Calculated properties

At the transition-state theory on rev-vdW-DF2//r²SCAN+rVV10 level, the reaction Si-H* + GaMe3 → Si-Me* + GaHMe2 (ligand's swap with surface hydrogen) on Si(100)-(2×1), with one H on each dimer atom (1.18 nm² cell) (remark: not checked against measurements) shows a log10 of the first-order rate constant in s⁻¹ for barrier crossing from the adsorbed state at 300 °C of 1.7 and a log10 of the first-order rate constant in s⁻¹ for barrier crossing from the adsorbed state at 400 °C of 3.1. According to transition-state theory on ωB97M-V//r²SCAN+rVV10, the reaction O-H* + CoCp(CO)2 → O-Co(CO)2* + CpH (first ligand exchange) on α-cristobalite SiO2(101) with 4.9 single silanols per nm² (1.63 nm² cell) (remark: r2SCAN+rVV10 missed its lab check on barriers; a spin crossing wasn't calculated) has a log₁₀ of the first-order rate constant for reaction from the adsorbed state, in s⁻¹, at 100 °C of -11.3, a log₁₀ of the first-order rate constant for reaction from the adsorbed state, in s⁻¹, at 200 °C of -6.3, a log₁₀ of the first-order rate constant for reaction from the adsorbed state, in s⁻¹, at 300 °C of -3.1 and a log₁₀ of the first-order rate constant for reaction from the adsorbed state, in s⁻¹, at 400 °C of -0.8. According to transition-state theory on HSE06-D3(BJ)//r²SCAN+rVV10, the etch step (*N)2SiF2 + HF(g) + HF(g) → (*N)SiF3 + *NH + HF(g) (HF breaking the Si-N back bond, with a second HF as the proton's relay; once the site has reacted with 1 HF) on a-Si$_{3}$N$_{4}$ surface at coverages of 4.3 nm⁻² for NH$_{2}$ and 4.3 nm⁻² for NH (at the Si that starts bonded to F at 1.59, F at 1.61, N at 1.73 and N at 1.75 Å, whose 1.73 Å bond breaks, 1.16 nm² cell) (remark: r2SCAN+rVV10 missed its lab check on barriers; a higher saddle may lie on the way; a proton is already shared or passed in the adsorbed state; its edge-sharing tetrahedra may be unusually reactive; one patch of a glass that a learned potential made; one site of one small amorphous model; the surface is metastable, as it has a lower form) has a base-10 logarithm of the first-order rate constant in s⁻¹ for reaction of the adsorbed reactant at 25 °C of -15.7, a base-10 logarithm of the first-order rate constant in s⁻¹ for reaction of the adsorbed reactant at 250 °C of -3.5 and a base-10 logarithm of the first-order rate constant in s⁻¹ for reaction of the adsorbed reactant at 600 °C of 2.9. At the transition-state theory on ωB97M-V//r²SCAN+rVV10 with a CCSD(T) cluster correction level, the reaction Ge-H* + GaMe3 → Ge-GaMe2* + CH4 (ligand exchange on a hydrogen-ended surface) on Ge(100)-(2×1):H, one H per surface dimer atom (1.28 nm² cell) (remark: not checked against measurements) shows a log₁₀ of the first-order rate constant for reaction from the adsorbed state, in s⁻¹, at 300 °C of 2.6 and a log₁₀ of the first-order rate constant for reaction from the adsorbed state, in s⁻¹, at 400 °C of 4.1.